First-principles data

We ran r²SCAN+rVV10 on a gain peak (mostly the antisymmetric deformation of CH3 bonded to Ge) in the infrared difference spectrum (after less before, reacting groups only, field normal to the surface, 20 cm-1 line width) of the step SiH3CH3(g) → SiH3* + CH3* (at neighbouring atoms of two dimers in one row (bare Ge and bare Ge)) on otherwise H-covered Si(001)-2×1 (2.4 nm² cell) (remark: the product may have lower forms) and found that its harmonic wavenumber is 1443 cm-1.

When the band of the antisymmetric Hf-O stretch of O bonded to two Hf (mixed with the motion of the slab's own bonds; one mode per cell) at the reacting site after the step Hf-O-H* + HfCl4 → Hf-O-HfCl3* + HCl (earlier: HfCl4 binds at O-H and loses Cl as HCl, then H2O replaces the grafted group's Cl with OH, releasing HCl (three times)) on hydroxylated (101) face of α-cristobalite SiO2 with 4.9 OH nm⁻² present as single silanols (lateral cell size 1.6 nm²) is calculated with DFT-PBEsol (remark: such values missed their lab check in r2SCAN+rVV10; the product may have lower forms; less sure, as it couples to atoms that were held), the harmonic wavenumber is 681 cm-1.